Computed values

With r2SCAN meta-GGA, we obtain for a Si dangling bond (backed by two O and one Si) with added H near the interface of SiO2 on Si(111) (1.4 Å into the amorphous SiO2 from interface 1) (remark: one site in one model; a lower structure may be missing; the same calculation in HSE06 missed its lab check) a binding energy Eb (> 0 if bound) with respect to the H interstitial 9.0 Å deep in Si, for EF at the Si VBM of 2.23 eV, a BE vs. interstitial H at depth 9.0 Å in Si (EF at Si midgap, positive = bound) of 2.93 eV and an energy gained on trapping H from an interstitial site 9.0 Å deep in the Si with EF at the bottom of the Si conduction band of 2.96 eV.